Calculated properties

With r²SCAN+rVV10//rev-vdW-DF2, we obtain for the elementary step cyclo[CCCH2CH2CCCH2CH]* + O* -> cyclo[CCCH2CH2CCCHCH]* + OH* on the Ru(0001) surface (remark: not checked against measurements) an energy of reaction with all species adsorbed separately of 0.50 eV.
With RPBE//r²SCAN+rVV10, we obtain for the reaction Sn (adatom) + Si (top layer) → Sn (top layer) + Si (adatom) (an adatom's exchange into the top layer) on clean Si(001)-2x1 with its in-plane lattice constant changed by −1.5% (A = 2.29 nm² per surface cell) (remark: not checked against measurements; a bare dimer is flat rather than buckled in some state) a reaction energy of 0.28 eV.
Calculations on the reaction H2* → 2 H* on Al-terminated RuAl(100) precovered with 1.9 tmm per nm² (1.07 nm² cell, tmm: trimethylenemethane) with r²SCAN+rVV10//rev-vdW-DF2 (remark: not checked against measurements) yield an energy of reaction with all species adsorbed separately of -0.16 eV.
Calculations on the reaction Hf(NEtMe)4 → HfC12H32N4(H)* (in which the surface's O-H bond parts, with what it took from the surface in brackets; Hf(NEtMe)4 = tetrakis(ethylmethylamido)hafnium) at a full inhibitor layer of butanethiol (bound by BuSH + OH* → C4H9S* + H2O; 3.3 per nm²), less one molecule per cell, on amorphous HfO2 with 6.7 OH/nm² (A = 1.19 nm² per cell) with rev-vdW-DF2//r²SCAN+rVV10 (remark: not checked against measurements; one patch of a glass that a learned potential made) yield an energy change of reaction from isolated reactants to adsorbed products of -1.44 eV.
With optB88-vdW//r²SCAN+rVV10, we obtain for the reaction [C2H3O2]* + Mo(PhEt)2 → [C2H3O2]Mo(PhEt)* + PhEt (Mo(PhEt)2 = bis(ethylbenzene)molybdenum) at a full inhibitor layer of acetic acid (bound by AcOH → C2H3O2* + ½ H2; 7.4 per nm²) on clean (110) surface of tungsten (A = 1.48 nm² per cell) (remark: not checked against measurements) an energy change of reaction from isolated reactants to adsorbed products of 1.01 eV and an energy of the separated products relative to the separated reactants of 1.22 eV.
With rev-vdW-DF2 on r²SCAN+rVV10 geometries, we obtain for the reaction Si-O + H2O → Si-OH + H-O of one molecule with one Si-O bond in amorphous SiO2 with one OH group to six Si (modelled as Si36O75H6) (lowest found in a search over such bonds) (remark: the same calculation in r2SCAN+rVV10 missed its lab check on reaction energies; the glass is a bond-switching model) an E(product) − E(empty glass) − E(free molecule) of -0.77 eV.
With optB88-vdW//rev-vdW-DF2, we obtain for the reaction CH2NH2* → CH2* + NH2* on Ru/Si-terminated CsCl-type RuSi(110) (remark: not checked against measurements) an energy of reaction with all species adsorbed separately of 0.30 eV.
With r²SCAN+rVV10, we obtain for the reaction GeH3C4H9(g) → GeH2C4H9* + H* (dissociative adsorption) at two bonded surface atoms (bare Si and bare Si) on otherwise H-terminated Si(110) (A = 1.25 nm² per surface cell) (remark: not checked against measurements; other bonds change too; the product isn't quite the equation's) a reaction energy from separated reactants to product of -1.25 eV.
Calculations on the reaction Al(C2H5)2(hfac)* → Al(C2H5)(hfac)* + C2H5* on Al-terminated θ-CuAl2(001) (hfac: hexafluoroacetylacetonate) with optB88-vdW//rev-vdW-DF2 (remark: this method puts whole depositions too far uphill) yield an energy of reaction with all species adsorbed separately of -0.30 eV.
With optB88-vdW//r²SCAN+rVV10, we obtain for the reaction MoO2Cl2 → MoO2Cl* + Cl* at a full inhibitor layer of butanoic acid (bound by nPrCOOH → C4H7O* + O* + ½ H2; 3.9 per nm²), less one molecule per cell, on bare Mo(110) (1.54 nm² cell) (remark: not checked against measurements) an energy change of reaction from isolated reactants to adsorbed products of -2.14 eV.
Calculations on the reaction O-H* + HfI4 → O-HfI3* + HI at a full inhibitor layer of butylphosphonic acid (bound by BuPO3H2 + OH* → PC4H10O3* + H2O; 3.4 per nm²) on amorphous SiO2 with 4.1 OH/nm² (A = 1.45 nm² per cell) with r²SCAN+rVV10 (remark: not checked against measurements; one patch of a glass that a learned potential made; the separated products may be too high; the slab has a lower form) yield an energy of the separated products relative to the separated reactants of 0.35 eV.
Calculations on the reaction tmeda* + O* → CH3N(CH3)CH2CHN(CH3)CH3* + OH* on Ni(111) (tmeda: tetramethylethylenediamine) with RPBE//rev-vdW-DF2 (remark: not checked against measurements) yield an energy of reaction with all species adsorbed separately of 0.19 eV.
With rev-vdW-DF2, we obtain for the surface reaction CH3N(CH3)CH2C(CH3)(O)O(ads) + O(ads) → CH3N(CH2)CH2C(CH3)(O)O(ads) + OH(ads) on Cu(111) (remark: not checked against measurements) an energy of reaction with all species adsorbed separately of 0.07 eV.
Calculations on CH3CCH3(a) → CH3CCH2(a) + H(a) on CoSi(100)-Co/Si with RPBE//rev-vdW-DF2 (remark: not checked against measurements) yield an energy of reaction with all species adsorbed separately of -0.11 eV.
With HSE06-D3(BJ)//r²SCAN+rVV10, we obtain for the reaction N-H* + Mo(NtBu)2(NMe2)2 → N-Mo(NtBu)2(NMe2)* + HNMe2 (Mo(NtBu)2(NMe2)2 = bis(tert-butylimido)bis(dimethylamido)molybdenum) on AlN(0001), with NH2 on three in four of the top Al atoms and NH3 on the rest (1.00 nm² cell) (remark: not checked against measurements; the polar slab has an unscreened field) an energy of the separated products relative to the separated reactants of -0.74 eV.
Calculations on the etch step (*N)3SiF + HF(g) + NH3(g) → (*N)2SiF2 + *NH + NH3(g) (HF breaking the Si-N back bond, with NH3 as the proton's relay) on amorphous Si3N4 functionalized with NH2 (4.3/nm²) and NH (4.3/nm²) (attack on the 1.73 Å bond of the Si with pre-reaction bonds to F (1.60 Å) and N (1.73, 1.76, 1.78 Å), in a cell of 1.16 nm²) with RPBE//r²SCAN+rVV10 (remark: not checked against measurements; its edge-sharing tetrahedra may be unusually reactive; one patch of a glass that a learned potential made; one site of one small amorphous model; other bonds change too; the surface is metastable, as it has a lower form) yield an energy of the separated products relative to the separated reactants of 0.17 eV and an energy of the adsorbed products relative to the separated reactants of 0.08 eV.